Computed values

Formula  Space group  System  Functional  Remark  Result
SiO2 on (110) silicon  -  Si dangling bond (backed by three Si, a centre of the Pb family) with added F near the interface, 0.9 Å from interface 2 on the Si side  HSE  one site in one model; the site was built around H, so may be tight; a lower structure may be missing; not checked against measurements  passivation reaction energy (negative if exothermic) exchanging atoms with F2 molecules (Fermi level at mid-gap of Si) -4.51 eV; passivation reaction energy (negative if exothermic) from HF, releasing 1/2 H2 (Fermi level at mid-gap of Si) -1.61 eV
Ti segregated to the coincidence interface between Cu(111) and W(110)  -  1 solute per 1.11 nm², 10:8 surface unit cell match, twist angle 5.3°, W strain -0.3% and -2.3%  GGA-PBEsol  not checked against measurements; an idealized interface, with no sites tried inside the W  segregation energy from a substitutional site in bulk Cu (negative if bound) (most stable site) -0.47 eV
reaction CH2CHCH2* → CH2CCH2* + H* on Ni-terminated δ-Ni2Si(100) (axes b < a < c) precovered with 1.9 Cl per nm²  -  slab area 1.05 × 10⁻¹⁴ cm² per cell  harmonic transition-state theory on optB88-vdW//rev-vdW-DF2  the same calculation in rev-vdW-DF2 missed its lab check on clean surfaces' barriers; the layer rearranges into a higher form than its reference, and a lower one may exist  log10 of the backward rate constant in s⁻¹ (300 °C, per site at unit coverages) 10.6
bixbyite In2O3  Ia-3  Ga_{In}–N_{O}, charge +2, spin 1/2, on the In site with 6 O at a mean 2.19 Å, about C1 symmetry, nucleus: In with 6 O at 2.10 to 2.26 Å, 3.15 Å from the atom with the most spin  HSE  the isotropic part lacks core polarization  principal ¹¹⁵In hyperfine value (smallest in size) 42.7 MHz; principal ¹¹⁵In hyperfine value (middle in size) 43.0 MHz; principal ¹¹⁵In hyperfine value (largest in size) 57.9 MHz
gaseous CuI2  -  name: copper diiodide  G0W0@ωB97X-D3(BJ)//ωB97X-D3(BJ)  not checked against measurements  binding energy of occupied level 1 (counted from the highest, with levels of like energy grouped) 9.3 eV; binding energy of occupied level 2 (counted from the highest, with levels of like energy grouped) 9.5 eV; binding energy of occupied level 3 (counted from the highest, with levels of like energy grouped) 9.7 eV; binding energy of occupied level 4 (counted from the highest, with levels of like energy grouped) 10.0 eV; binding energy of occupied level 5 (counted from the highest, with levels of like energy grouped) 10.2 eV; binding energy of occupied level 6 (counted from the highest, with levels of like energy grouped) 10.5 eV
clean Ru(0001)  -  band of the Hf-Cl stretch of Cl bonded to Hf (one mode per cell) at the reacting site after the step HfCl4 → HfCl3* + Cl*, computational cell 1.0 nm² in area  r²SCAN+rVV10  not checked against measurements; the product may have lower forms  infrared intensity (per cell, field normal to the surface) 21 km/mol
amorphous In-Ga-Zn oxide (In:Ga:Zn = 3:1:1)  -  14 Zn atoms, defect-free, quenched sample 5  HSE06 on r²SCAN geometries  such values missed their lab check; a learned potential made the glass  mean size of the quadrupole coupling C_Q of ⁶⁷Zn (over all) 25.2 MHz; mean size of the quadrupole coupling C_Q of ⁶⁷Zn (over the 12 bonded to 4 O) 20.8 MHz
As1 Ga1  -  C_{As}–Ga_{As}, charge 0, spin 1/2, about Cs symmetry, nucleus: Ga with 4 As at 2.45 to 2.48 Å, 6.04 Å from the atom with the most spin, mean of 2 alike  HSE  probably depends on the cell's size; the isotropic part lacks core polarization  isotropic ⁶⁹Ga hyperfine coupling a 16.6 MHz; axial ⁶⁹Ga hyperfine coupling b (A∥ = a + 2b) 4.58 MHz
the gas-phase ion-pair formation e⁻ + TeCl(NEt2) → Te(NEt2)⁺ + Cl⁻ + e⁻  -  -  r²SCAN-D4//ωB97X-D3(BJ)  not checked against measurements; a ground state's spin is unsure  thermochemical threshold energy at 0 K 6.37 eV
bare wurtzite ZnO(10-10)  -  Cl atom (bonded to 2 Zn of the surface) of reacted SiMe3Cl (split into C3H9Si (on O) and Cl (on Zn)), coverage 0.75 per nm²  r²SCAN on r²SCAN+rVV10 geometries  other products may be lower  Bader charge of Cl (ground state) -0.62 e; Bader charge of Cl (with the core hole, counting its charge) 0.05 e; adsorbate's gain of Bader electrons with the core hole (which overstates the charge transfer) 0.29
free-standing 1T-PtS2 monolayer with Sb at the S site  -  -  r²SCAN+rVV10  a lower bound, as the guest's own compounds aren't counted; not checked against measurements  formation energy when neutral (Pt-rich, with Sb from solid Sb) 0.81 eV; formation energy when neutral (S-rich, with Sb from solid Sb) 1.36 eV
TaSi2  P6222  free-standing 0.82 nm diameter [10-10] nanowire, 30 atoms per repeat, as Ta10Si20  r²SCAN  this method missed its lab check on elements' work functions  work function 4.24 eV